Simulation summary

- Be2GeSiP4 (I-4): r2SCAN+rVV10 bulk elastic modulus 97 GPa
- orthorhombic TiRb2O3 (No. 64): r²SCAN bulk elastic modulus 35 GPa
- rhombohedral Ag2Pt3 (No. 166): r2SCAN+rVV10 bulk elastic modulus 208 GPa
- lanarkite (Pb2O5S): r²SCAN bulk elastic modulus 45 GPa
- In3SbS6 (P21/m): r2SCAN+rVV10 bulk elastic modulus 22 GPa
- Ca2ZrF8 (P-421c): r²SCAN bulk elastic modulus 54 GPa
- rhombohedral GaZn3LuO6 (No. 160): r²SCAN bulk elastic modulus 163 GPa
- orthorhombic Ni4Mn (No. 65): r²SCAN bulk elastic modulus 195 GPa
- tetragonal Ca5Ge2Bi (No. 140): r²SCAN bulk elastic modulus 41 GPa
- tetragonal CoSmSrO4 (No. 107): r2SCAN+U bulk elastic modulus 170 GPa
- C40 TaGe2: r²SCAN bulk elastic modulus 164 GPa
- monoclinic V3TlO9 (No. 15): r²SCAN bulk elastic modulus 27 GPa